Relaxed structures from a DFT study of these cases:
- Zr in place of one Mo atom 1.2 Å below the Si-terminated hexagonal MoSi2(10-11) surface
- Zr in place of one Mo atom 1.7 Å below the Si-terminated hexagonal MoSi2(10-11) surface
- Zr in place of one Mo atom 2.4 Å below the Si-terminated hexagonal MoSi2(10-11) surface
- Zr in place of one Mo atom 4.6 Å below the Si-terminated hexagonal MoSi2(10-11) surface

They can include metastable forms, forms that only their symmetry keeps from distorting, and reference structures, such as a clean host or a free molecule. Many lattices were held, and may come from another functional. Learned potentials proposed many of the starting structures, and made any amorphous part.

A slab (17 Mo, 40 Si and 1 Zr atoms), relaxed in rev-vdW-DF2 with the first 18 atoms held:
58
Lattice="8.0505 0 0 -2.6412 8.8361 0 0 0 23.8" pbc="T T F"
Si 4.406 2.539 5.5
Si 6.859 3.272 5.518
Si 3.085 6.957 5.5
Si 5.538 7.69 5.518
Si 1.932 0.578 6.096
Si 0.611 4.996 6.096
Mo 4.406 0.114 6.648
Si 6.879 0.835 6.639
Mo 3.085 4.532 6.648
Si 5.559 5.253 6.639
Mo 0.622 2.592 7.217
Mo -0.699 7.01 7.217
Si 3.085 2.107 7.795
Mo 5.548 2.862 7.786
Si 1.764 6.525 7.795
Mo 4.228 7.28 7.786
Si 0.632 0.189 8.338
Si -0.689 4.607 8.338
Si 5.502 0.48 8.896
Si 1.744 4.173 8.874
Si 4.178 4.896 8.893
Si 0.428 8.592 8.869
Si 7.313 2.183 9.503
Si 5.989 6.602 9.496
Si 2.885 6.862 10.046
Mo 1.728 1.72 10.072
Si 4.201 2.441 10.053
Mo 0.406 6.136 10.066
Mo 5.978 4.209 10.612
Mo 4.664 8.628 10.612
Mo 4.185 0.051 11.189
Si 0.398 3.704 11.227
Mo 2.861 4.462 11.189
Si -0.919 8.127 11.206
Si 5.968 1.786 11.737
Si 4.654 6.194 11.744
Si -0.963 5.766 12.309
Si 0.354 1.333 12.367
Si 2.787 2.121 12.405
Si 1.503 6.495 12.374
Si 4.617 3.825 13.009
Si 3.262 8.219 12.978
Mo -0.987 3.299 13.401
Mo -2.301 7.752 13.376
Si 0.159 8.452 13.517
Si 1.502 4.055 13.559
Mo 3.357 5.808 14.049
Mo 4.566 1.376 14.066
Mo 0.116 6.065 14.515
Si 6.923 0.861 14.707
Si 5.799 5.38 14.774
Zr 1.406 1.599 14.885
Si 3.318 3.473 15.212
Si 1.92 7.782 15.181
Si 5.863 2.931 15.742
Si 4.532 7.468 15.749
Si 0.115 3.856 15.78
Si -1.169 7.792 15.853

A slab (17 Mo, 40 Si and 1 Zr atoms), relaxed in rev-vdW-DF2 with the first 18 atoms held:
58
Lattice="8.0505 0 0 -2.6412 8.8361 0 0 0 23.8" pbc="T T F"
Si 4.406 2.539 5.5
Si 6.859 3.272 5.518
Si 3.085 6.957 5.5
Si 5.538 7.69 5.518
Si 1.932 0.578 6.096
Si 0.611 4.996 6.096
Mo 4.406 0.114 6.648
Si 6.879 0.835 6.639
Mo 3.085 4.532 6.648
Si 5.559 5.253 6.639
Mo 0.622 2.592 7.217
Mo -0.699 7.01 7.217
Si 3.085 2.107 7.795
Mo 5.548 2.862 7.786
Si 1.764 6.525 7.795
Mo 4.228 7.28 7.786
Si 0.632 0.189 8.338
Si -0.689 4.607 8.338
Si 5.498 0.477 8.891
Si 1.752 4.171 8.884
Si 4.178 4.9 8.897
Si 0.427 8.594 8.866
Si 7.31 2.181 9.497
Si 5.985 6.595 9.5
Si 4.207 2.445 10.048
Mo 1.734 1.725 10.071
Mo 0.409 6.134 10.07
Si 2.884 6.861 10.051
Mo 5.98 4.205 10.606
Mo 4.662 8.624 10.615
Mo 4.172 0.045 11.175
Si 0.403 3.708 11.211
Mo 2.871 4.49 11.228
Si -0.927 8.117 11.2
Si 5.958 1.774 11.73
Si 4.663 6.198 11.751
Si 0.342 1.343 12.32
Si -0.966 5.76 12.325
Si 2.798 2.108 12.382
Si 1.51 6.505 12.384
Si 3.272 8.227 13.021
Si 4.594 3.823 13.081
Mo 7.056 3.3 13.37
Mo -2.304 7.724 13.405
Si 1.452 4.041 13.547
Si 0.149 8.489 13.465
Mo 4.623 1.366 14.016
Zr 3.294 5.817 14.41
Mo 1.405 1.638 14.534
Mo 0.131 6.08 14.537
Si 7.058 0.877 14.761
Si 5.871 5.396 14.814
Si 1.777 7.956 15.219
Si 3.251 3.188 15.258
Si 5.803 2.944 15.729
Si 0.12 3.659 15.726
Si -1.049 8.109 15.729
Si 4.714 7.606 15.924

A slab (17 Mo, 40 Si and 1 Zr atoms), relaxed in rev-vdW-DF2 with the first 18 atoms held:
58
Lattice="8.0505 0 0 -2.6412 8.8361 0 0 0 23.8" pbc="T T F"
Si 4.406 2.539 5.5
Si 6.859 3.272 5.518
Si 3.085 6.957 5.5
Si 5.538 7.69 5.518
Si 1.932 0.578 6.096
Si 0.611 4.996 6.096
Mo 4.406 0.114 6.648
Si 6.879 0.835 6.639
Mo 3.085 4.532 6.648
Si 5.559 5.253 6.639
Mo 0.622 2.592 7.217
Mo -0.699 7.01 7.217
Si 3.085 2.107 7.795
Mo 5.548 2.862 7.786
Si 1.764 6.525 7.795
Mo 4.228 7.28 7.786
Si 0.632 0.189 8.338
Si -0.689 4.607 8.338
Si 5.5 0.478 8.892
Si 1.744 4.174 8.874
Si 4.19 4.891 8.89
Si 0.428 8.592 8.87
Si 7.3 2.178 9.503
Si 5.987 6.605 9.506
Si 2.888 6.861 10.041
Mo 1.727 1.719 10.071
Si 4.212 2.442 10.051
Mo 0.41 6.138 10.07
Mo 4.652 8.617 10.607
Mo 5.987 4.215 10.656
Mo 4.192 0.043 11.178
Si 0.382 3.694 11.213
Mo 2.876 4.473 11.181
Si -0.923 8.138 11.207
Si 5.97 1.784 11.778
Si 4.643 6.206 11.756
Si 0.344 1.317 12.331
Si -0.968 5.815 12.316
Si 2.806 2.083 12.364
Si 1.511 6.547 12.382
Si 4.577 3.84 13.013
Si 3.309 8.271 13.035
Si 1.575 4.083 13.389
Mo -2.301 7.737 13.39
Si 0.139 8.479 13.51
Zr -0.941 3.296 13.668
Mo 4.567 1.36 14.016
Mo 3.311 5.834 14.109
Mo 1.41 1.651 14.542
Mo 0.139 6.076 14.529
Si 5.752 5.368 14.831
Si 6.992 0.912 15.043
Si 3.33 3.305 15.227
Si 1.903 7.826 15.155
Si -1.15 8.026 15.74
Si 0.999 3.971 15.761
Si 4.558 7.491 15.79
Si 5.562 2.876 16.014

A slab (17 Mo, 40 Si and 1 Zr atoms), relaxed in rev-vdW-DF2 with the first 18 atoms held:
58
Lattice="8.0505 0 0 -2.6412 8.8361 0 0 0 23.8" pbc="T T F"
Si 4.406 2.539 5.5
Si 6.859 3.272 5.518
Si 3.085 6.957 5.5
Si 5.538 7.69 5.518
Si 1.932 0.578 6.096
Si 0.611 4.996 6.096
Mo 4.406 0.114 6.648
Si 6.879 0.835 6.639
Mo 3.085 4.532 6.648
Si 5.559 5.253 6.639
Mo 0.622 2.592 7.217
Mo -0.699 7.01 7.217
Si 3.085 2.107 7.795
Mo 5.548 2.862 7.786
Si 1.764 6.525 7.795
Mo 4.228 7.28 7.786
Si 0.632 0.189 8.338
Si -0.689 4.607 8.338
Si 1.735 4.164 8.843
Si 5.498 0.462 8.9
Si 4.166 4.91 8.881
Si 0.423 8.596 8.877
Si 7.3 2.17 9.51
Si 5.987 6.605 9.511
Si 4.227 2.383 10.036
Si 2.891 6.883 10.046
Mo 1.738 1.728 10.095
Mo 0.4 6.116 10.115
Mo 5.933 4.194 10.635
Mo 4.666 8.643 10.627
Mo 4.153 0.026 11.211
Zr 2.827 4.443 11.234
Si 0.308 3.675 11.253
Si -0.938 8.103 11.257
Si 5.937 1.753 11.778
Si 4.643 6.227 11.763
Si 0.325 1.331 12.374
Si -1.007 5.738 12.377
Si 2.786 2.039 12.469
Si 1.429 6.539 12.453
Si 4.586 3.773 13.107
Si 3.25 8.22 13.064
Mo 7.004 3.279 13.433
Mo 5.705 7.718 13.423
Si 1.424 4.014 13.599
Si 0.123 8.454 13.597
Mo 3.263 5.76 14.101
Mo 4.593 1.323 14.152
Mo 1.388 1.609 14.614
Mo 0.075 6.04 14.602
Si 7.053 0.896 14.835
Si 5.726 5.327 14.837
Si 3.206 3.315 15.237
Si 1.895 7.746 15.227
Si 5.798 3.031 15.811
Si 0.109 3.602 15.796
Si 4.468 7.432 15.787
Si -1.225 7.996 15.806
